DFT results

Al₆CoMoW (P2, monoclinic) was studied in DFT (r2SCAN), where its DOS within ~0.2 eV of EF equals 0.496 states/eV per atom. Within DFT (r2SCAN), Co2CuAl4 (C2/m) is found to have a longitudinal wave speed cL in a polycrystal of 6.011 km/s, a transverse elastic wave velocity in the polycrystal of 3.267 km/s and a Debye temperature (elastic) of 455.9 K. Al₃Rh₂Ru (P4/mmm, tetragonal) was studied in AM05 (remark: doubtful), where its DOS within ~0.2 eV of EF equals 0.290 states/eV per atom. CCl₂F₃I (Cmce, orthorhombic) (+2.4% uniaxial strain along [001], other dimensions held) was studied in r2SCAN+D3(BJ)-ATM (remark: doubtful), where its CBM effective mass equals 3.17 m0. Fe₅In (Cmmm, orthorhombic) was studied in MACE-MPA-0 (machine-learned potential), where its Voigt–Reuss–Hill shear modulus equals 66.91 GPa, its Hill Young's modulus EH equals 174.9 GPa, its Hill-averaged Poisson ratio equals 0.307, its longitudinal wave speed cL in a polycrystal equals 5.413 km/s, its transverse elastic wave velocity in the polycrystal equals 2.857 km/s and its Debye temperature (elastic) equals 401.3 K. Within DFT (r2SCAN), BiNaRb₂ (P6₃/mmc, hexagonal) (on the lattice of K2NaBi) is found to have a B0 of 19 GPa. Within DFT (LDA), MnPd₆Ta (P4/mmm, tetragonal) is found to have a total magnetic moment per atom of 0.6 Bohr magnetons per atom. F₆PbRe (R-3m, rhombohedral) was studied in SevenNet-0 (machine-learned potential), where its lowest q = 0 optical phonon frequency ν_opt (minus sign if imaginary) equals -71.71 cm^-1. FeN₂Zr₄ (Cmcm, orthorhombic) (spins alternating (001) planes) was studied in hybrid DFT (HSE06), where its total magnetic moment per atom equals 0.0 Bohr magnetons per atom. C5H8Te3 (C2/c) was studied in r2SCAN+D3(BJ), where its E_f equals 0.1 eV per atom. When Kr (solid, Fm-3m) at ambient pressure is measured, the electron mass is 0.5 m_e (from Wannier series of methyl iodide impurity, impurity absorption spectra). Within PBEsol+D3, Kr (Fm-3m, cubic) (at 6 GPa) is found to have a CBM effective mass of 0.34 m0. Sc3CoCu2 (P4/mmm) was studied in DFT (r2SCAN), where its DOS within ~0.2 eV of EF equals 0.604 states/eV per atom, its spin polarization near the Fermi level equals 13.54 % and its max. atomic spin moment ms equals 1.181 μ_B. Within SOGGA, C₂H₇N₃S₂ (P-1, triclinic) (remark: doubtful) is found to have a harmonic average of the effective mass of holes over crystal directions of 3.762 m0. Within DFT-PBEsol, PdPtSi₂ (R3m, rhombohedral) is found to have an E_f of -0.4 eV per atom. infinite-layer CuO₂Sr (P4/mmm, tetragonal) (-1.5% uniaxial strain along [001]) was studied in rMS-RPBEl, where its DOS within ~0.2 eV of EF equals 0.180 states/eV per atom, its avg. Fermi velocity vF equals 6.800 10⁵ m/s, its strain energy per atom equals 1.798 meV atom⁻¹ and its axial stress under uniaxial loading (tensile positive) equals -2.557 GPa. Ni3Ag2Cu2 (C2/m) was studied in DFT-PBEsol, where its total magnetic moment per atom equals 0.2 Bohr magnetons per atom. Within vdW-DF-cx, AgCu2Sn4 (C2/m) (remark: doubtful: it includes the strain energy of another functional's geometry) is found to have an E_f of 0.0 eV per atom. CdHgSe₃TeZn₂ (Cc, monoclinic) was studied in DFT (r2SCAN), where its harmonic average of the effective mass of holes over crystal directions equals 0.197 m0 and its ΔE relative to the Cm ordered structure (67% unlike pairs) equals 8.716 meV atom⁻¹. Within DFT-PBEsol, Cr₂HgO₄ (I4₁/amd, tetragonal) (remark: doubtful: the gap is so narrow that the bands may be inverted) is found to have a CBM effective mass of 0.55 m0. Within EAM (force field), Co₄Fe₃Pd (Pm, monoclinic) (+0.75% biaxial strain in the (001) plane) is found to have a strain energy per atom of 0.532 meV atom⁻¹ and an average in-plane stress (tensile positive) of 0.981 GPa. Within DFT-PBEsol, GdCr2Ge2 (I4/mmm) (on the lattice of NpCr2Ge2) is found to have a ⟨dNN⟩ of 2.556 Å and an average distance from the Gd site to its 16 nearest neighbors of 3.185 Å. Within DFT-PBEsol, Rb5AgAs2 (R-3m) is found to have a B0 of 17 GPa. Within HSE06+D3, C18H14O2Se2 (P-1) (+1.5% biaxial strain in the (001) plane) is found to have a cell length a of 4.007 Å, a b of 10.25 Å, a length of lattice vector c of 10.81 Å, a ρ of 1.742 g/cm³, a ⟨dNN⟩ of 1.172 Å and a min. C–1NN distance of 1.083 Å. Within DFT-PBEsol, AlRh₂Ta (P4/mmm, tetragonal) (remark: without LO-TO splitting) is found to have a highest phonon wavenumber at q = 0 (without LO–TO splitting) of 340 cm^-1.